DFT results

Formula, Space group, System, Theory, Remark, Result
SiO2, Pna21, +3% biaxial strain in the (001) plane, GGA-PBE, doubtful, hole conductivity effective mass (directional harmonic mean) 1.789 m_0
Ag2AlGaSe4, I-4, -, r²SCAN, -, hole conductivity effective mass (directional harmonic mean) 0.378 m_0; isotropic shear modulus μ (Hill approximation) 17.39 GPa; Hill-averaged Young's modulus 47.45 GPa; C11 77.46 GPa; C12 50.61 GPa
monoclinic Ge2CO6, "C2, No. 5", -, DFT-LDA, -, hole conductivity effective mass (directional harmonic mean) 3.901 m_0
monoclinic ZnSnO3, "C2/m, No. 12", 1.5 GPa, GGA-PBE, doubtful: the differences between the cells may be largely numerical noise or rounding, hole conductivity effective mass (directional harmonic mean) 3.040 m_0
monoclinic ThTi2O6, "C2/c, No. 15", under uniaxial strain of +1% in the [010] direction, r²SCAN, doubtful, hole conductivity effective mass (directional harmonic mean) 2.363 m_0
orthorhombic Ta2O5, "Cmmm, No. 65", -, rev-vdW-DF2, -, hole conductivity effective mass (directional harmonic mean) 2.028 m_0
B2NP, P-6m2, at 1 GPa, DFT-LDA, -, hole conductivity effective mass (directional harmonic mean) 0.102 m_0
Rb2HgF4, I4/mmm, at 2 GPa, PBE+D4, -, hole conductivity effective mass (directional harmonic mean) 0.795 m_0
trigonal Ga8Se5S3, "P3m1, No. 156", -, r²SCAN+D3(BJ)-ATM, -, hole conductivity effective mass (directional harmonic mean) 0.343 m_0
SnSi2O6, C2, -, GGA-PBEsol, doubtful, hole conductivity effective mass (directional harmonic mean) 3.106 m_0
hexagonal ZrSiC2, "P6_3mc, No. 186", under biaxial strain of -2.4% in the (0001) plane, GGA-PBE, -, hole conductivity effective mass (directional harmonic mean) 0.581 m_0
monoclinic TaNbO5, "Pm, No. 6", -, r²SCAN, doubtful, hole conductivity effective mass (directional harmonic mean) 2.136 m_0
B2 RbCl, -, -, PBEsol+SOC, doubtful, hole conductivity effective mass (directional harmonic mean) 1.395 m_0
Y2Sc2GaN5, C2/m, on the lattice of Y2Sc2InN5, GGA-PBEsol, -, hole conductivity effective mass (directional harmonic mean) 0.446 m_0
MgSiO3, R3m, -, rev-vdW-DF2, doubtful, hole conductivity effective mass (directional harmonic mean) 1.357 m_0
tetragonal Cd5SSe4, "I-4m2, No. 119", -, GGA-PBEsol, -, hole conductivity effective mass (directional harmonic mean) 0.157 m_0
monoclinic Mg2Hg3STe4, "Cm, No. 8", -, GGA-PBE, doubtful: the gap is so narrow that the bands may be inverted, hole conductivity effective mass (directional harmonic mean) 0.087 m_0
rhombohedral CaPbSe2, "R-3m, No. 166", -, GGA-PBEsol, -, hole conductivity effective mass (directional harmonic mean) 0.267 m_0; isotropic shear modulus μ (Hill approximation) 30.09 GPa; Hill-averaged Young's modulus 75.81 GPa; C11 88.14 GPa; C12 27.36 GPa
monoclinic CdZnGa4O8, "C2/m, No. 12", under biaxial strain of -1% in the (001) plane, PBE+D3(BJ), doubtful, hole conductivity effective mass (directional harmonic mean) 1.625 m_0
monoclinic SnSiS4, "C2, No. 5", -, r²SCAN, doubtful, hole conductivity effective mass (directional harmonic mean) 1.475 m_0
delafossite-type CuTaN2, -, -, TPSS, -, hole conductivity effective mass (directional harmonic mean) 0.326 m_0
tetragonal Sc2InAl2N5, "I4/mmm, No. 139", under uniaxial strain of -1% in the [001] direction, r²SCAN, -, hole conductivity effective mass (directional harmonic mean) 0.385 m_0
ScAlO3, C2/m, -, GGA-PBEsol, -, hole conductivity effective mass (directional harmonic mean) 2.215 m_0
trigonal ZnSiN2, "P3m1, No. 156", -, DFT-LDA, -, hole conductivity effective mass (directional harmonic mean) 0.734 m_0
orthorhombic WO3, "Cmcm, No. 63", -, PBE+D3(BJ), -, hole conductivity effective mass (directional harmonic mean) 1.788 m_0
tetragonal Sr2GaTaO6, "I4/m, No. 87", under biaxial strain of +0.5% in the (001) plane, GGA-PBE, doubtful, hole conductivity effective mass (directional harmonic mean) 1.536 m_0
ScInGa2O6, P-3m1, -, r²SCAN, -, hole conductivity effective mass (directional harmonic mean) 2.355 m_0
tetragonal HfSnO4, "I4_1md, No. 109", 15 GPa, DFT-LDA, -, hole conductivity effective mass (directional harmonic mean) 1.609 m_0
SnSi5C6, R3, "+1.6% biaxial strain in the (0001) plane, other dimensions held", GFN1-xTB (tight binding), -, "hole conductivity effective mass (directional harmonic mean) 0.925 m_0; E_strain 8.745 meV atom⁻¹; average in-plane normal stress (+ tensile, − compressive) 7.301 GPa"
tetragonal LaMnPO, "P4/nmm, No. 129", 4 GPa, r²SCAN, doubtful, hole conductivity effective mass (directional harmonic mean) 0.678 m_0
trigonal In4YSc3N8, "P3m1, No. 156", "-3% biaxial strain in (11-20), no Poisson relaxation", GGA-PBEsol, -, "hole conductivity effective mass (directional harmonic mean) 1.393 m_0; E_strain 25.26 meV atom⁻¹; average in-plane normal stress (+ tensile, − compressive) -9.095 GPa"
tetragonal Cd6ZnS7, "I-4m2, No. 119", under biaxial strain of -2% in the (110) plane, DFT-LDA, -, "hole conductivity effective mass (directional harmonic mean) 0.265 m_0; E_strain 3.691 meV atom⁻¹; average in-plane normal stress (+ tensile, − compressive) -1.200 GPa"